Computed values

PBEsol gives the (010) facet of Ge4SeTe3 in P2/c (16.5 Å thick film) an ionization potential of 4.41 eV.
r²SCAN gives Mo substituting for Fe in Mn3Fe2Ge3 in P63/mcm (1 in 8) a ΔE_sub of 0.02 eV.
BEEF-vdW gives Fr2RbNbTe4 in I-42m an electron band mass of 0.82 m_e.
EAM (force field) gives WAgCu in I4mm an average volume per atom of 15.8 A^3/atom.